According to r2SCAN+rVV10, a surface Al atom (bonded to 6 Ni and 2 Al, and to Cl of the adsorbate; 0.1 Å above the adsorbate-free surface's top heavy atom) beside intact adsorbed WOCl4 on bare NiAl(110) (coverage 1.08 per nm²) (remark: partly dissociated, with a bond stretched by over 18%) has a shortest bond length Al-Ni of 2.49 Å, a longest bond length Al-Ni of 2.63 Å, a shortest bond length Al-Al of 2.88 Å, a longest bond length Al-Al of 2.90 Å and a bond length Al-Cl (to the adsorbate) of 2.27 Å.